{"formula": "Ca2NbO4", "sg": "Cmmm", "xc": "r2SCAN", "average volume per atom [Å³ per atom]": 14.7}
{"formula": "CuOsO3", "sg": "C2/m", "xc": "r2SCAN", "density [g/cc]": 7.17, "energy above the convex hull of competing phases [meV per atom]": 146, "E_coh [eV per atom]": 4.91}
{"formula": "Ti3VC3N", "sg": "Pm-3m", "xc": "r2SCAN", "elastic shear modulus [GPa]": 214, "modulus of elasticity in tension [GPa]": 514}
{"formula": "Ca2ScSbO6", "sg": "R3", "xc": "r2SCANh", "ΔE_f [eV per atom]": -2.96}